DFT results

## lone Mg adatom at a square-microfaceted A step on Ag(111)
transition-state theory on PBEsol with r2SCAN+rVV10's prefactor results
remark: the same calculation in r2SCAN+rVV10 missed its lab check on barriers
hop frequency per pathway along the bottom of the step at 25 °C: 3.4e+08 s⁻¹
hop frequency per pathway along the bottom of the step at 100 °C: 2.3e+09 s⁻¹
hop frequency per pathway along the bottom of the step at 250 °C: 2e+10 s⁻¹
hop frequency per pathway along the bottom of the step at 400 °C: 6.6e+10 s⁻¹

## lone Mn adatom at a square-microfaceted A step on Cu(111)
transition-state theory on r2SCAN+rVV10 results
remark: this method missed its lab check on barriers
hop frequency per pathway along the bottom of the step at 25 °C: 3.2e+08 s⁻¹
hop frequency per pathway along the bottom of the step at 100 °C: 2e+09 s⁻¹
hop frequency per pathway along the bottom of the step at 250 °C: 1.7e+10 s⁻¹
hop frequency per pathway along the bottom of the step at 400 °C: 5.3e+10 s⁻¹